Crystal; Symmetry; System; Method; Remark; Result
amorphous indium gallium oxide with an atomic In:Ga ratio of 2:1; -; "Ga atom (neighbours O at 1.86, 1.89, 1.93, 1.94 and 2.30 Å; nearest metal Ga at 3.05 Å), quenched, defect-free, sample ID 1"; HSE06 ΔSCF on r2SCAN geometries; "not checked against measurements; a learned potential made the glass"; core-level Ga 2p binding-energy shift (relative to its element's mean in the defect-free film) -0.15 eV
amorphous InGaZnO4 (a-InGaZnO4); -; metal atom (of those within 4 Å) whose 1s level changes most at interstitial H (charge +1); r2SCAN ΔSCF; "not checked against measurements; a learned potential made the glass; without the cell's charged background, about 0.2 eV higher per unit of positive charge; some sites include a lasting rearrangement of the glass"; "core-level Ga 2p binding-energy shift (relative to its element's mean in the defect-free film, mean over 25 sites where that is Ga) 0.29 eV; core-level Ga 2p binding-energy shift (relative to its element's mean in the defect-free film, lowest of 25 sites where that is Ga) -0.17 eV; core-level Ga 2p binding-energy shift (relative to its element's mean in the defect-free film, highest of 25 sites where that is Ga) 0.65 eV; core-level Ga 2p binding-energy shift (relative to its element's mean in the defect-free film, mean over the 17 sites where it's bonded to 4 O) 0.34 eV; core-level Ga 2p binding-energy shift (relative to its element's mean in the defect-free film, mean over the 8 sites where it's bonded to 5 O) 0.20 eV; core-level In 3d binding-energy shift (relative to its element's mean in the defect-free film, mean over 11 sites where that is In) 0.20 eV"
amorphous In-Ga oxide (In:Ga = 3:1); -; "Ga atom (with a share of the trapped electrons; neighbours O at 1.83, 1.88 and 2.03 Å; nearest metal In at 2.70 Å; 2.69 Å from the defect) at an O vacancy holding one H (charge -1; as H on metal; the missing O was bonded to 1 In and 2 Ga; nearest metals Ga at 1.8 Å, In at 2.0 Å, Ga at 2.7 Å, Ga at 3.0 Å and Ga at 3.5 Å)"; r2SCAN ΔSCF; "not checked against measurements; a learned potential made the glass; it may ionize in a larger cell; metals trap two of the electrons, and in HSE06 such forms are almost never as stable as charge +1; without the cell's charged background, about 0.2 eV higher per unit of positive charge"; core-level Ga 2p binding-energy shift (relative to its element's mean in the defect-free film) -0.61 eV
amorphous Ga-Zn oxide (Ga:Zn = 5:1); -; "Ga atom (with a share of the trapped electrons; neighbours O at 1.88, 1.93 and 1.94 Å; nearest metal Ga at 2.47 Å; 2.36 Å from the defect) at interstitial H (charge -1; as a hydroxyl; nearest metals Ga at 2.4 Å, Ga at 2.4 Å, Zn at 2.9 Å, Ga at 2.9 Å and Ga at 3.3 Å)"; HSE06 ΔSCF on r2SCAN geometries; "not checked against measurements; a learned potential made the glass; metals trap two of the electrons, and in HSE06 such forms are almost never as stable as charge +1; without the cell's charged background, about 0.2 eV higher per unit of positive charge"; core-level Ga 2p binding-energy shift (relative to its element's mean in the defect-free film) -0.28 eV
amorphous phase of In-Ga-Zn-O with 1:3:2 cation stoichiometry; -; "Ga atom (with a share of the trapped electrons; neighbours O at 1.84, 1.88 and 1.92 Å; nearest metal In at 2.65 Å; 4.57 Å from the defect) at interstitial H (charge -1; as a hydroxyl; nearest metals Ga at 2.4 Å, Zn at 2.5 Å, Zn at 2.5 Å, Zn at 2.7 Å and Ga at 2.7 Å)"; r2SCAN ΔSCF; "not checked against measurements; a learned potential made the glass; metals trap two of the electrons, and in HSE06 such forms are almost never as stable as charge +1; includes a lasting rearrangement of the glass; without the cell's charged background, about 0.2 eV higher per unit of positive charge"; core-level Ga 2p binding-energy shift (relative to its element's mean in the defect-free film) -0.35 eV
zinc-blende GaAs; F-43m; B on Ga's site, charge 0, atom: Ga with 4 As at 2.45 to 2.49 Å, 3.9 Å from the defect; HSE06 ΔSCF on r2SCAN geometries; "such values missed their lab check, which had only other elements; one k-point can split like atoms by about 0.3 eV"; core-level Ga 2p binding-energy shift (relative to the perfect crystal) 0.01 eV
β-Ga2O3; C2/m; F on O's site next to interstitial H, charge 0, on the O site with 3 Ga at 1.84 to 1.94 Å, atom: Ga with 1 H at 1.61 Å, 3 O at 1.86 to 1.89 Å and 1 F at 2.08 Å, 1.6 Å from the defect; r2SCAN ΔSCF; such values missed their lab check, which had only other elements; "core-level Ga 2p binding-energy shift (relative to the same site in the perfect crystal) -0.21 eV; core-level Ga 2p binding-energy shift (relative to the mean over Ga's sites in the perfect crystal) -0.16 eV; initial-state part of the Ga 2p shift (relative to the same site in the perfect crystal) -0.05 eV; final-state (screening) part of the Ga 2p shift (relative to the same site in the perfect crystal) -0.16 eV"
amorphous In-Ga oxide (In:Ga = 1:2); -; "Ga atom (neighbours O at 1.87, 1.89 and 1.90 Å; H at 1.55 Å; nearest metal In at 3.02 Å; 1.55 Å from the defect) at interstitial H (charge -1; as H on metal; nearest metals Ga at 1.5 Å, In at 3.0 Å, In at 3.0 Å, Ga at 3.1 Å and Ga at 3.2 Å)"; HSE06 ΔSCF on r2SCAN geometries; "not checked against measurements; a learned potential made the glass; usually not the lowest form at this charge; without the cell's charged background, about 0.2 eV higher per unit of positive charge"; core-level Ga 2p binding-energy shift (relative to its element's mean in the defect-free film) -0.03 eV
Al0.25Ga0.75N/SiO2 heterostructure formed on the polar surfaces of Al0.25Ga0.75N; -; "Ga atom (bonded to 3 O at 1.80 to 1.83 Å and 1 N at 1.98 Å; 1.2 Å into the amorphous SiO2 from the interface at the N face (000-1) of Al0.25Ga0.75N) in a stack"; PBEsol ΔSCF on HSE06 geometries; "atoms' shifts narrowly missed their lab check; one small model of the interface; includes this model's interface dipole"; "core-level Ga 2p binding-energy shift (relative to the mean line inside the Al0.25Ga0.75N) 0.26 eV; initial-state part of the Ga 2p shift (relative to the mean line inside the Al0.25Ga0.75N) -0.60 eV; final-state (screening) part of the Ga 2p shift (relative to the mean line inside the Al0.25Ga0.75N) 0.86 eV"
wurtzite GaN; P6_3mc; interstitial H atom, charge +1, atom: Ga with 4 N at 1.88 to 2.43 Å and 1 H at 1.91 Å, 1.9 Å from the defect; HSE06 ΔSCF on r2SCAN geometries; such values missed their lab check, which had only other elements; core-level Ga 2p binding-energy shift (relative to the perfect crystal) 1.23 eV
amorphous phase of In-Ga-Zn-O with 5:1:6 cation stoichiometry; -; "Ga atom (with a share of the trapped electrons; neighbours O at 1.82, 1.86 and 1.91 Å; nearest metal In at 2.71 Å; 1.48 Å from the defect) at an O vacancy (charge 0; the missing O was bonded to 1 In, 1 Ga and 2 Zn; nearest metals Ga at 1.5 Å, In at 2.0 Å, Zn at 2.1 Å, Zn at 2.8 Å and Zn at 2.9 Å)"; HSE06 ΔSCF on r2SCAN geometries; "not checked against measurements; a learned potential made the glass"; core-level Ga 2p binding-energy shift (relative to its element's mean in the defect-free film) -0.59 eV
amorphous phase of In-Ga-Zn-O with 1:3:6 cation stoichiometry; -; "Ga atom (with a share of the trapped electrons; neighbours O at 1.91, 1.92 and 1.96 Å; nearest metal Zn at 2.49 Å; 1.54 Å from the defect) at an O vacancy holding one H (charge -1; as H on metal; the missing O was bonded to 1 Ga and 2 Zn; nearest metals Ga at 1.5 Å, Zn at 1.7 Å, Zn at 1.8 Å, Zn at 2.7 Å and Ga at 3.3 Å)"; LAK ΔSCF on r2SCAN geometries; "not checked against measurements; a learned potential made the glass; metals trap two of the electrons, and in HSE06 such forms are almost never as stable as charge +1; without the cell's charged background, about 0.2 eV higher per unit of positive charge"; core-level Ga 2p binding-energy shift (relative to its element's mean in the defect-free film) -0.45 eV
amorphous phase of In-Ga-Zn-O with 1:1:4 cation stoichiometry; -; "Ga atom (neighbours O at 1.84, 1.88 and 1.93 Å; H at 1.59 Å; nearest metal Zn at 3.02 Å; 1.59 Å from the defect) at interstitial H (charge -1; as H on metal; nearest metals Ga at 1.6 Å, In at 2.2 Å, Zn at 2.5 Å, In at 3.4 Å and Ga at 3.5 Å)"; r2SCAN ΔSCF; "not checked against measurements; a learned potential made the glass; usually not the lowest form at this charge; includes a lasting rearrangement of the glass; without the cell's charged background, about 0.2 eV higher per unit of positive charge"; core-level Ga 2p binding-energy shift (relative to its element's mean in the defect-free film) 0.33 eV
bixbyite In2O3; Ia-3; C on O's site next to Ga on In's site, charge +2, on the In site with 6 O at 2.13 to 2.23 Å, atom: Ga with 3 O at 1.87 to 1.89 Å and 1 C at 1.90 Å, part of the defect; HSE06 ΔSCF on r2SCAN geometries; "such values missed their lab check, which had only other elements; less sure, as charge may have moved towards the hole"; core-level Ga 2p binding-energy shift (relative to Ga on In's site at charge 0) 0.60 eV
amorphous phase of In-Ga-Zn-O with 1:4:1 cation stoichiometry; -; metal atom (of those within 4 Å) whose 1s level changes most at an O vacancy (charge +2); LAK ΔSCF on r2SCAN geometries; "not checked against measurements; a learned potential made the glass; without the cell's charged background, about 0.2 eV higher per unit of positive charge; some sites include a lasting rearrangement of the glass"; "core-level Ga 2p binding-energy shift (relative to its element's mean in the defect-free film, mean over 6 sites where that is Ga) 0.58 eV; core-level Ga 2p binding-energy shift (relative to its element's mean in the defect-free film, lowest of 6 sites where that is Ga) 0.13 eV; core-level Ga 2p binding-energy shift (relative to its element's mean in the defect-free film, highest of 6 sites where that is Ga) 0.89 eV"